Simulation summary

According to r2SCAN meta-GGA, NiPd14Pt in Amm2 has an average volume per atom of 14.8 Å^3/atom. At the r2SCAN meta-GGA level, VFe6Si5 in Immm shows a largest on-site spin moment (sphere-integrated) of 0.70 μB and an energy of the lowest competing magnetic order relative to the lowest altermagnetic order of -27 meV per magnetic atom. At the r2SCAN+rVV10 level, NbTeSe in R3m shows an elastic modulus c11 of 126 GPa, an elastic modulus c12 of 39.6 GPa, an elastic modulus c13 of 11.1 GPa, an elastic modulus c33 of 47.9 GPa, an elastic modulus c44 of 14.8 GPa and an elastic modulus c14 of 4.2 GPa. According to HSE06 hybrid DFT, Li3Co3(PO4)4 in P1 has a theoretical band gap of 2.37 eV. According to r2SCAN meta-GGA, HfMoMn in Imma has an abs(m_spin) on Hf (SOC) of 0.15 μB and an abs(m_spin) on Mn (SOC) of 2.53 μB. According to r2SCAN+rVV10, ThSe2I2 in P-1 has an average volume per atom of 37.2 Å^3/atom. At the r2SCAN+rVV10 level, CrTi2Te6 in P-3m1 shows a Cr 3d orbital occupancy per atom of 5.0, a chromium 3d band centre (filled states only, Fermi level at zero) of -1.88 eV, a Ti 3d orbital occupancy per atom of 2.8, a titanium 3d band centre (filled states only, Fermi level at zero) of -2.36 eV, a Te 5s orbital occupancy per atom of 1.8 and a tellurium 5s band centre (filled states only, Fermi level at zero) of -11.12 eV. At the r2SCAN meta-GGA level, TiMn3Co4 in Im-3m shows a position of the reflectivity dip of 740 nm and a R_min at the reflectivity dip of 42 %. According to r2SCAN meta-GGA, BaPd4SnAs2 in P4/mmm has a Ba-site Vzz of -2.21 ×10²¹ V/m², a η of the EFG at Ba of 0.00, a magnitude of the Ba quadrupole coupling constant of 12.6 MHz, a highest pure quadrupole resonance frequency of barium of 6.31 MHz, a Sn-site Vzz of 1.96 ×10²¹ V/m² and a η of the EFG at Sn of 0.00. According to r2SCAN meta-GGA, V3Ru3Ir2 in Pmmm (remark: metallic, and in good metals electrons carry most of the heat) has a B/G of 2.53, a longitudinal wave velocity of 5.90 km/s, a sound velocity vT (shear mode) of 3.00 km/s, a Debye sound velocity vD of 3.36 km/s, a ΘD of 419 K and a κL,min of 1.2 W/mK. According to r2SCAN meta-GGA, Yb5Ru19P12 in P-62m has a net magnetic moment μ of 0.08 μB per atom. According to HSE06 hybrid DFT, TlMn2SbCl8 in C2/m has a theoretical direct gap Eg^dir of 3.21 eV and a theoretical band-gap energy (incl. SOC) of 3.10 eV. At the r2SCAN+rVV10 level, BaCuSb2 in Cmcm shows a shear modulus of elasticity of 24.9 GPa, a tensile modulus of 65.0 GPa, a Poisson ratio of 0.30, a volumetric mass density of 6.72 g/cc, a hydrostatic bulk modulus of 55.0 GPa and a universal anisotropy index (5G_V/GR + KV/KR − 6) of 0.67. According to r2SCAN meta-GGA, Ta2Si2O8(SO4) in Cc has an E_form of -2.65 eV/atom. At the r2SCAN meta-GGA level, Ti2Zn2Al in Cmmm shows a Ti 3d orbital occupancy per atom of 3.1, a titanium 3d band centre (filled states only, Fermi level at zero) of -1.50 eV, a Zn 3d orbital occupancy per atom of 9.9, a zinc 3d band centre (filled states only, Fermi level at zero) of -7.43 eV, an Al 3p orbital occupancy per atom of 2.8 and an aluminum 3p band centre (filled states only, Fermi level at zero) of -3.03 eV. According to r2SCAN meta-GGA, the 193Ir nuclear gamma resonance (NGR) spectrum of VRhIrGa in I-4m2 has an isomer shift (IS) at the Ir site relative to Ir metal of 0.30 mm/s. At the r2SCAN meta-GGA level, Mg8Pt2Ag in Imm2 shows a volume-specific absorption cross-section σ_abs/V of a small sphere in H₂O (400–700 nm) of 20 μm²/μm³ and a volume-specific absorption cross-section σ_abs/V of a small sphere in H₂O (700–1350 nm) of 3.1 μm²/μm³. At the r2SCAN meta-GGA level, Ni7GaSb2As2 in I4/mmm shows a volume-specific absorption cross-section σ_abs/V of a small sphere in H₂O (400–700 nm) of 17 μm²/μm³ and a volume-specific absorption cross-section σ_abs/V of a small sphere in H₂O (700–1350 nm) of 3.2 μm²/μm³. At the r2SCAN meta-GGA level, MgPt in Pm-3m shows a reflectivity at 450 nm of 66 %, a reflectivity at 550 nm of 66 %, a reflectivity at 633 nm of 68 % and a reflectivity at 650 nm of 69 %. According to r2SCAN meta-GGA, Ba3SrN2F2 in Cm has an electron DOS mass mde of 0.92 m_0, an electron effective density of states (Nc) at 300 K of 2.2e+19 cm⁻³, a gap to the next-higher conduction band of 0.76 eV, a hole effective mass mp* of 9.3 m_0, a DOS effective mass m*_DOS (holes) of 19 m_0 and an effective density of states for holes at T = 300 K of 2.1e+21 cm⁻³. At the r2SCAN+rVV10 level, KC2O4N5·2H2O in P1 shows an electron effective mass m* (in-plane) of 7.8 m_0, an electron DOS mass mde of 10 m_0, an electron effective density of states (Nc) at 300 K of 8e+20 cm⁻³, a gap to the next-higher conduction band of 0.38 eV, a hole effective mass mp* of 11 m_0 and a hole eff. mass (in-plane) of 8.5 m_0. According to r2SCAN meta-GGA, YUPt6 in P4/mmm has a N(EF) including spin-orbit coupling of 0.61 per eV per atom. According to r2SCAN meta-GGA, AlCm3TiS7 in P63 has a NN Al–S separation of 2.24 Å, a NN Ti–S separation of 2.52 Å and a minimum Cm–S interatomic distance of 2.81 Å. At the r2SCAN meta-GGA level, Ni8Ga in I4/mmm shows a ħω_p (intraband, unscreened) of 5.66 eV, a lowest bare plasma energy over all polarisations of 5.60 eV, a lowest plasmon frequency of 11.81 eV, a LSPR quality factor −ε′/ε″ (λ = 633 nm) of 0.53, a solar absorptance at zero transmittance of 29 % and a daylight transmittance of a 10 nm film of 22 %. At the r2SCAN meta-GGA level, TaFeRu2 in Fm-3m shows a position of the reflectivity dip of 540 nm and a R_min at the reflectivity dip of 49 %. According to r2SCAN meta-GGA, TlCu2MnS4 in I-42m has an abs(m_spin) on Mn (SOC) of 3.92 μB and a net spin moment with SOC of 4.00 μB per formula unit. At the HSE06 hybrid DFT level, Fr2BiInI6 in Fm-3m shows a theoretical band gap of 0.44 eV. According to r2SCAN meta-GGA, Sr2OsN2 in C2/m has a theoretical band gap of 0.00 eV. At the r2SCAN meta-GGA level, LaCu2GeP in P4/nmm shows a 5d-projected local density of states at the Fermi level per eV per lanthanum atom of 0.12, a 4f-projected local density of states at the Fermi level per eV per lanthanum atom of 0.029, a 3d-projected local density of states at the Fermi level per eV per copper atom of 0.040, a 4s-projected local density of states at the Fermi level per eV per germanium atom of 0.038, a 4p-projected local density of states at the Fermi level per eV per germanium atom of 0.14 and a 3p-projected local density of states at the Fermi level per eV per phosphorus atom of 0.058. At the r2SCAN meta-GGA level, Cu2PO4 in P-1 shows a 3d-projected local density of states at the Fermi level per eV per copper atom of 0.47, a 3p-projected local density of states at the Fermi level per eV per phosphorus atom of 0.010 and a 2p-projected local density of states at the Fermi level per eV per oxygen atom of 0.051. According to r2SCAN meta-GGA, TbAl2Ge2 in P-3m1 has a Tb 5d orbital occupancy per atom of 2.2, a terbium 5d band centre (filled states only, Fermi level at zero) of -3.11 eV, an Al 3p orbital occupancy per atom of 1.8, an aluminum 3p band centre (filled states only, Fermi level at zero) of -5.21 eV, a Ge 4s orbital occupancy per atom of 1.2 and a germanium 4s band centre (filled states only, Fermi level at zero) of -9.65 eV. At the r2SCAN meta-GGA level, SrBi2HfO6 in R3 shows a Sr-site Vzz of 7.36 ×10²¹ V/m², a η of the EFG at Sr of 0.00, a magnitude of the Sr quadrupole coupling constant of 54.3 MHz, a highest pure quadrupole resonance frequency of strontium of 9.04 MHz, a Hf-site Vzz of 12.0 ×10²¹ V/m² and a η of the EFG at Hf of 0.00.